Computed values

With DFT-PBE, we obtain for Zn$_{3}$CuZr$_{2}$ (#191) a ΔH$_{f}$ of -0.25 eV/atom. With DFT-PBE, we obtain for Cu$_{4}$Os$_{4}$La$_{5}$Br$_{2}$ (#164) a ΔH$_{f}$ of -0.48 eV/atom. Calculations on OsMn (#221) with DFT-r2SCAN yield a ΔH$_{f}$ of -0.05 eV/atom. With DFT-r2SCAN, we obtain for Pd$_{8}$Ho$_{3}$Sb$_{4}$ (#221) a ΔH$_{f}$ of -0.80 eV/atom. Calculations on NbHf$_{2}$InO$_{8}$ (#1) with r2SCANh yield a ΔH$_{f}$ of -3.13 eV/atom. With r2SCAN+rVV10, we obtain for Gd$_{4}$C$_{2}$OF$_{2}$ (#164) a ΔH$_{f}$ of -2.23 eV/atom. In experiments on Sb4O6 (senarmontite, Fd-3m), the formation enthalpy is -344.3 kcal/mol (298 K). With r2SCAN+rVV10, we obtain for diantimony trioxide (#150) a ΔH$_{f}$ of -1.31 eV/atom. Calculations on CsCaCrF6 (F-43m) with DFT-r2SCAN yield a ΔH$_{f}$ of -3.46 eV/atom. Calculations on MnLiPO$_{5}$ (#155) with r2SCAN+U yield a ΔH$_{f}$ of -2.21 eV/atom. Calculations on AlPbO$_{3}$ (#146) with DFT-r2SCAN yield a ΔH$_{f}$ of -2.05 eV/atom. Calculations on MgScV2O6 (P1) with r2SCAN+U yield a ΔH$_{f}$ of -2.95 eV/atom. Calculations on Ru$_{2}$Sm (#194) with DFT-PBE yield a ΔH$_{f}$ of -0.20 eV/atom. With r2SCAN+rVV10, we obtain for BiBaLi (#194) a ΔH$_{f}$ of -1.03 eV/atom. With r2SCANh, we obtain for Ti$_{2}$HfO$_{6}$ (#162) a ΔH$_{f}$ of -3.49 eV/atom. Experiment gives GdI3 (R-3) a formation enthalpy of -147.6 kcal/mol (298 K). Calculations on gadolinium(III) iodide (#148) with r2SCAN+rVV10 yield a ΔH$_{f}$ of -1.59 eV/atom. Calculations on Al$_{6}$NbTi (#65) with DFT-r2SCAN yield a ΔH$_{f}$ of -0.45 eV/atom. With DFT-r2SCAN, we obtain for Li2YBS4 (I-42m) a ΔH$_{f}$ of -1.45 eV/atom. When TiCl2 (P-3m1) is measured, the formation enthalpy is -513.8 kJ/mol (298 K). Calculations on CdI2-type titanium dichloride with DFT-r2SCAN yield a ΔH$_{f}$ of -1.80 eV/atom. With r2SCAN+U, we obtain for YbCeCsF$_{6}$ (#216) a ΔH$_{f}$ of -3.92 eV/atom. Calculations on FrCaI3 (Pnma) with r2SCAN+rVV10 yield a ΔH$_{f}$ of -1.82 eV/atom. Calculations on CaO$_{6}$Br (#11) with DFT-r2SCAN yield a ΔH$_{f}$ of -0.68 eV/atom. As measured, CeTe (Fm-3m) has a formation enthalpy of -336 kJ/mol (calorimetry). With DFT-PBE, we obtain for CeTe (Cmcm) a ΔH$_{f}$ of -1.25 eV/atom. With DFT-r2SCAN, we obtain for GaMnFe$_{2}$ (#123) a ΔH$_{f}$ of -0.11 eV/atom. With PBE0, we obtain for CsZnF3 (Pm-3m) a ΔH$_{f}$ of -2.62 eV/atom.